{"formula": "W₃MoTe₂Se₆", "sg": "P3m1", "xc": "r²SCAN+rVV10", "splitting of the top two valence bands [eV]": 0.56}
{"formula": "Mo₂SeS₃", "sg": "P3m1", "xc": "r²SCAN+rVV10", "splitting of the top two valence bands [eV]": 0.44}
{"formula": "BaZrSe₃", "sg": "Pnma", "xc": "r²SCAN+rVV10", "splitting of the top two valence bands [eV]": 0.00}
{"formula": "K₂O₂", "sg": "Immm", "xc": "DFT-r2SCAN", "splitting of the top two valence bands [eV]": 0.02}
{"formula": "Li₆FeH₈", "sg": "Fm3̄m", "xc": "DFT-r2SCAN", "splitting of the top two valence bands [eV]": 0.08}
{"formula": "Bi₂Mo₂O₇(TeO₃)₂", "sg": "P1̄", "xc": "DFT-r2SCAN", "splitting of the top two valence bands [eV]": 0.00}
{"formula": "RbNaCN₂", "sg": "P2/c", "xc": "DFT-r2SCAN", "splitting of the top two valence bands [eV]": 0.03}
{"formula": "K2NaYF6", "sg": "Fm-3m", "xc": "DFT-r2SCAN", "splitting of the top two valence bands [eV]": 0.00}